First-principles data

- L21 HfCu2Al, neutral Cu on the Al site, cell size N_atoms = 32: DFT (r2SCAN) N(E) within ~0.4 eV of EF 0.255 states/eV per atom
- YZr3Al8 [R3m], neutral interstitial B atom, 36-atom cell, chemical potentials of the pure elements: SG4 (remark: doubtful: it includes the strain energy of another functional's geometry) formation enthalpy 1.86 eV